crystal & symmetry & functional & E_form [eV atom⁻¹] \\
\hline
Cu2AuAl & #119 & r²SCAN & -0.24 \\
InW4Se8 & #216 & r²SCAN & -0.50 \\